Calculated properties

| crystal | system | theory | remark | result |
|---|---|---|---|---|
| a-InGaZnO (In:Ga:Zn = 2:1:1) | O atom (bonded to 3 In; 3.16 Å from the defect) at an O vacancy with one H 2.6 Å away (charge -1; as H on metal; the missing O was bonded to 2 In and 2 Zn; the metals nearest to the vacant site are Zn at 1.6 Å, In at 1.9 Å, In at 2.1 Å, Zn at 2.5 Å and Zn at 3.5 Å) | LAK on r2SCAN geometries | such values missed their lab check; a learned potential made the glass; metals trap two of the electrons, and in HSE06 such forms are almost never as stable as charge +1 | nuclear quadrupole coupling constant C_Q of ¹⁷O 4.37 MHz |
| a-In-Ga-O (cation ratio In:Ga = 1:2) | O atom (bonded to 3 Ga; to 2 Ga without the defect; 2.98 Å from the defect) at interstitial H (charge -1; as H on metal; nearest metals Ga at 1.6 Å, In at 2.5 Å, Ga at 2.7 Å, Ga at 2.8 Å and In at 3.5 Å) | HSE06 on r2SCAN geometries | such values missed their lab check; a learned potential made the glass; usually not the lowest form at this charge; includes a lasting rearrangement of the glass | nuclear quadrupole coupling constant C_Q of ¹⁷O 5.29 MHz |
| a-In-Ga-O (cation ratio In:Ga = 1:1) | O atom (bonded to 2 In and 1 Ga; 3.68 Å from the defect) at interstitial H (charge +1; as a hydroxyl; nearest metals In at 2.4 Å, Ga at 2.4 Å, Ga at 2.5 Å, In at 2.6 Å and In at 3.8 Å) | DFT (r2SCAN) | such values missed their lab check; a learned potential made the glass | nuclear quadrupole coupling constant C_Q of ¹⁷O 5.16 MHz; asymmetry parameter η of the electric field gradient tensor 0.23 |
| a-InGaZnO (In:Ga:Zn = 3:1:1) | O atom (bonded to 3 In and 1 Zn; 2.81 Å from the defect) at an O vacancy holding one H (charge -1; as H on metal; the missing O was bonded to 2 In and 2 Zn; nearest metals Zn at 1.9 Å, In at 2.2 Å, In at 2.3 Å, Zn at 2.3 Å and Zn at 3.0 Å) | LAK on r2SCAN geometries | such values missed their lab check; a learned potential made the glass; it may ionize in a larger cell; metals trap two of the electrons, and in HSE06 such forms are almost never as stable as charge +1 | nuclear quadrupole coupling constant C_Q of ¹⁷O 2.92 MHz |
| a-In-Ga-O (cation ratio In:Ga = 1:5) | O atom (bonded to 3 Ga at 1.87 to 1.94 Å), pristine structure from quench run 5 | DFT (r2SCAN) | such values missed their lab check; a learned potential made the glass | nuclear quadrupole coupling constant C_Q of ¹⁷O 6.69 MHz; asymmetry parameter η of the electric field gradient tensor 0.25 |
| a-InGaZnO (In:Ga:Zn = 1:2:1) | O atom (bonded to 2 Ga and 1 Zn; 2.67 Å from the defect) at an O vacancy (charge +2; the missing O was bonded to 2 Ga and 1 Zn; nearest metals Ga at 2.5 Å, Zn at 2.7 Å, Ga at 2.7 Å, Ga at 2.9 Å and Ga at 3.1 Å) | HSE06 on r2SCAN geometries | such values missed their lab check; a learned potential made the glass | nuclear quadrupole coupling constant C_Q of ¹⁷O 6.00 MHz |
| amorphous In-Ga-Zn oxide (In:Ga:Zn = 1:3:2) | O atom (bonded to 1 In, 1 Ga and 2 Zn; 2.79 Å from the defect) at an O vacancy holding one H (charge -1; as H on metal; the missing O was bonded to 2 Ga and 1 Zn; nearest metals Ga at 1.6 Å, Zn at 1.7 Å, Ga at 1.9 Å, Ga at 2.9 Å and Zn at 3.4 Å) | LAK on r2SCAN geometries | such values missed their lab check; a learned potential made the glass; it may ionize in a larger cell; metals trap two of the electrons, and in HSE06 such forms are almost never as stable as charge +1; the sign means little, as η is near 1 | nuclear quadrupole coupling constant C_Q of ¹⁷O 1.86 MHz |
| amorphous In-Ga-Zn oxide (In:Ga:Zn = 1:1:2) | O atom (bonded to 2 In and 1 Ga; 3.91 Å from the defect) at interstitial H (charge -1; as a hydroxyl; nearest metals Ga at 2.3 Å, Zn at 2.4 Å, In at 3.0 Å, Ga at 3.1 Å and In at 3.1 Å) | DFT (r2SCAN) | such values missed their lab check; a learned potential made the glass; it may ionize in a larger cell; metals trap two of the electrons, and in HSE06 such forms are almost never as stable as charge +1 | nuclear quadrupole coupling constant C_Q of ¹⁷O 5.70 MHz; asymmetry parameter η of the electric field gradient tensor 0.64 |
| a-InGaZnO (In:Ga:Zn = 4:1:1) | O atom (bonded to 3 In at 2.00 to 2.15 Å), pristine structure from quench run 7 | HSE06 on r2SCAN geometries | such values missed their lab check; a learned potential made the glass | nuclear quadrupole coupling constant C_Q of ¹⁷O 4.21 MHz |
| a-In-Ga-O (cation ratio In:Ga = 3:1) | O atom (bonded to 3 In at 2.08 to 2.24 Å), pristine structure from quench run 6 | DFT (r2SCAN) | such values missed their lab check; a learned potential made the glass | nuclear quadrupole coupling constant C_Q of ¹⁷O 4.97 MHz; asymmetry parameter η of the electric field gradient tensor 0.23 |
| a-InGaZnO (In:Ga:Zn = 3:2:1) | O atom (bonded to 3 In and 1 Ga at 1.90 to 2.32 Å), pristine structure from quench run 4 | DFT (r2SCAN) | such values missed their lab check; a learned potential made the glass | nuclear quadrupole coupling constant C_Q of ¹⁷O 4.57 MHz; asymmetry parameter η of the electric field gradient tensor 0.51 |
| amorphous Ga2O3 | O atom (bonded to 3 Ga; 3.41 Å from the defect) at interstitial H (charge -1; as a hydroxyl; nearest metals Ga at 2.5 Å, Ga at 2.5 Å, Ga at 2.7 Å, Ga at 2.9 Å and Ga at 3.1 Å) | DFT (r2SCAN) | such values missed their lab check; a learned potential made the glass; metals trap two of the electrons | nuclear quadrupole coupling constant C_Q of ¹⁷O 5.27 MHz; asymmetry parameter η of the electric field gradient tensor 0.38 |